Calculated properties

| Formula | Space group | Theory | Formation energy of a 5 nm particle, from slabs that a learned potential relaxed and DFT didn't [eV per atom] |
|---|---|---|---|
| CaFe3Ga2 | P6/mmm | r²SCAN, with faces that a learned potential relaxed and DFT didn't | 0.095 |
| KCo2Ge2 | I4/mmm | r²SCAN, with faces that a learned potential relaxed and DFT didn't | 0.151 |
| Cs3Ga13As10 | R-3 | r²SCAN+rVV10, with faces that a learned potential relaxed and DFT didn't | -0.295 |
| HfTaC2 | R-3m | r²SCAN, with faces that a learned potential relaxed and DFT didn't | -0.702 |